Calculated properties

MgZn2N2 (space group P-3m1), (11-20) surface, 6.6 Å film
functional: DFT-HSE06
theoretical energy band gap: 1.7 eV

SrCaZr2O6 (space group I-42m)
functional: r2SCAN0
theoretical energy band gap: 6.5 eV

Ca3YZr2N6 (space group C2/m)
functional: DFT-HSE06
theoretical energy band gap: 0.0 eV

Zr3Ga3Al (space group C2/m), (001) face, 12.6 Å film
functional: DFT-HSE06
theoretical energy band gap: 0.0 eV

PdNi5Te8 (space group F-43m)
functional: DFT-r2SCAN
theoretical energy band gap: 0.0 eV

WIr8 (space group I4/mmm), (001) face, 5.8 Å film
functional: HISS
theoretical energy band gap: 0.0 eV

Ba5ZnIn2, film with its surfaces parallel to the (010) planes, about 7 Å thick (on the ordered crystal's own axes), with La for the outermost Ba
functional: DFT (LDA)
theoretical energy band gap: 0.0 eV

Mg2Cd3S5 (space group I-4m2)
functional: DFT-HSE06
theoretical energy band gap: 2.9 eV